Computed values

| Crystal | Symmetry | Theory | Remark | Pugh's ratio B/G | Longitudinal wave speed cL [km s⁻¹] | Speed of sound (transverse waves) [km s⁻¹] | vm [km s⁻¹] | Debye temperature [K] | Minimum phonon thermal conductivity [W/mK] |
|---|---|---|---|---|---|---|---|---|---|
| SrFeAl4 | #51 | r2SCAN meta-GGA | metallic, and in good metals electrons carry most of the heat | 1.25 | 5.75 | 3.58 | 3.94 | 437 | 1.0 |
| NbVP | #189 | r2SCAN meta-GGA | metallic, and in good metals electrons carry most of the heat | 1.87 | 7.46 | 4.17 | 4.64 | 575 | 1.5 |
| Ca2IrSn2 | C2/m | r2SCAN meta-GGA | metallic, and in good metals electrons carry most of the heat | 2.14 | 3.86 | 2.07 | 2.31 | 234 | 0.52 |
| SnBi2Sb | #166 | r²SCAN+rVV10 | metallic, and in good metals electrons carry most of the heat | 2.35 | 3.17 | 1.65 | 1.85 | 175 | 0.36 |
| La3Pd12Al | P4/mmm | r2SCAN meta-GGA | metallic, and in good metals electrons carry most of the heat | 2.93 | 4.27 | 2.07 | 2.33 | 266 | 0.69 |
| PtCrSnO6 | #102 | r2SCAN meta-GGA | - | 2.44 | 6.83 | 3.52 | 3.94 | 530 | 1.6 |
| Cu7Ag | #139 | r2SCAN meta-GGA | metallic, and in good metals electrons carry most of the heat | 3.07 | 4.82 | 2.30 | 2.58 | 334 | 0.99 |
| KP4N7 | #62 | r2SCAN meta-GGA | - | 1.41 | 8.99 | 5.43 | 6.00 | 785 | 2.1 |